Simulation summary

Within r2SCAN+rVV10, tetragonal (P42/nmc) Hf₀.₅Zr₀.₅O₂ doped with 6.25 at.% Ge (cation basis) (0% biaxial strain relative to the polar phase's (001) plane, lowest-energy orientation for this phase, one Hf₁₅Zr₁₅Ge₂O₆₄ SQS cell) (remark: the tetragonal cell is distorted, and is tetragonal only on average) is found to have an average Bader charge of Ge of 2.51 e, an average Bader charge of Hf of 2.73 e, an average Bader charge of Zr of 2.70 e and an average Bader charge of O of -1.35 e.

the gas-phase dissociation Ru(O2CH)⁺ → Ru + O2CH⁺ (rearranged) was studied in ωB97M-V//ωB97X-D3(BJ) (remark: not checked against measurements; an atom's spin-orbit lowering may be too small), where its dissociation energy D_0 equals 3.66 eV.

two-step (AB) thermal ALD of Rh on single-crystal Rh(111), A = RhF₆, B = CH₃OH (doses: 10 Pa for 2 s then 100 Pa for 10 s, with 5 s purges) was studied in a mean-field microkinetic model on optB88-vdW//rev-vdW-DF2 (worse than guessing on published processes) (remark: this model missed its lab check; saturation is unsure, as dense layers rebuild the surface; no growth of Rh, with solid C favoured; that may be false, as this functional puts deposition too far uphill), where its net Rh GPC at 400 °C equals 0.035 atoms/nm².

gas-phase negative ion formation via e⁻ + ReO₃H → ReO₃ + H⁻ was studied in CCSD(T)//ωB97X-D3(BJ) (remark: not checked against measurements; some of this molecule's thresholds have a large triples correction), where its 0 K thermochemical threshold energy equals 2.74 eV.

Within HSE06-D3(BJ)//r2SCAN+rVV10 with a ωB97M-V cluster correction, the etch step (*GeH)(*Si)2SiF + HF(g) + H2O(g) → (*GeH)(*Si)SiF2 + *SiH + H2O(g) (HF breaking the Si-Si back bond, with H2O as the proton's relay) on (2×1)-reconstructed Si₀.₅Ge₀.₅(100) surface with each dimer atom terminated by one hydrogen atom (reacting Si initially bonded to F (1.62 Å), Si (2.35 Å), Si (2.36 Å) and Ge (2.46 Å), breaking the 2.36 Å bond, cell area 1.22 nm²) (remark: r2SCAN+rVV10 missed its lab check on barriers; one random arrangement of the alloy) is found to have an E(TS) − E(adsorbed reactants) of 1.28 eV, a ΔETS vs. isolated reactants of 0.46 eV and an energy barrier for the back reaction from the adsorbed product complex of 1.77 eV.

Within r2SCAN+rVV10 with PBEsol's Born charges and ε∞, perovskite SrZrO3 with 6 Ba for Sr in 8 formula units (one quasi-random cell, stress-free, space group P21/m, pseudocubic axes a ≤ b ≤ c, single domain at 0 K and fixed strain) (remark: not checked against measurements; its symmetry isn't settled) is found to have an εr along a between E = −1 and +1 MV/cm of 48.7, an a-axis polarisation induced by a field of 1 MV/cm of 4.22 μC/cm² and a dielectric energy density under a field of 1 MV/cm applied along a of 2.11 J/cm³.

gaseous MeSO3H (name: methanesulfonic acid) was studied in binary-encounter-Bethe (BEB) theory on Hartree-Fock orbitals with an ωB97M-V threshold (remark: not checked against measurements), where its total electron ionization cross section at 12 eV equals 0.0157 Å², its total electron ionization cross section at 15 eV equals 0.331 Å², its total electron ionization cross section at 20 eV equals 1.66 Å², its total electron ionization cross section at 30 eV equals 4.58 Å², its total electron ionization cross section at 50 eV equals 7.61 Å² and its total electron ionization cross section at 70 eV equals 8.71 Å².

Within r2SCAN+rVV10, the reaction Cl* + H* → HCl(g) (recombinative desorption) at the two atoms of one dimer (Si-Cl and Si-H) on otherwise clean Si(001)-(2×1) with one subsurface P atom directly below the reaction site (2.36 nm² supercell) is found to have a difference in zero-point energy between the separated products and the reactant state (products minus reactant) of -0.09 eV.